| Formula | Symmetry | Case | Functional | Remark | Result |
|---|---|---|---|---|---|
| clean β-Ga2O3(010) slab | - | gain peak (mostly the symmetric C-H stretch of CH3 bonded to N) in the infrared difference spectrum (after less before, reacting groups only, field normal to the surface, 20 cm-1 line width) of the step SiMe3(NMe2) → SiMe3* + NMe2*, slab model with a cell area of 1.4 nm² | r²SCAN+rVV10 | not checked against measurements; the product may have lower forms | integrated absorption intensity A gained per cell, as for one IR line of equal height 51 km/mol |
| 2H-decorated Si vacancy near the HfO2/Si(001) interface | - | at a depth of 3.1 Å in Si, measured from interface 1 between its upper (001) face and HfO2 | TASK | one site in one model; shallow levels aren't counted | stable defect charge at E_F − E_V = 0, with E_V that of Si 0.00 e; stable charge q with the Fermi energy at the bottom of the Si conduction band -1 e |
| zircon-type ZrSiO4 | - | La_{Zr}–N_{O}, charge +1, spin 1/2, about C1 symmetry, nucleus: La with 7 O at 2.29 to 2.47 Å and 1 N at 2.64 Å, part of the defect, 2.64 Å from the atom with the most spin | PBEsol on HSE06 geometries | a lower, rearranged state exists | Voronoi spin population of the atom 0.019 electrons |
| wurtzite GaN | P63mc | As on N's site next to Ca on Ga's site, charge +2, spin 1/2, about C1 symmetry, nucleus: Ca with 6 N at 2.17 to 2.65 Å and 2 Ga at 2.55 to 2.66 Å, part of the defect, 2.76 Å from the atom with the most spin | r²SCAN on HSE06 geometries | the isotropic part lacks core polarization | isotropic ⁴³Ca hyperfine coupling a -8.09 MHz; anisotropic ⁴³Ca hyperfine constant b (A∥ = a + 2b) 0.31 MHz |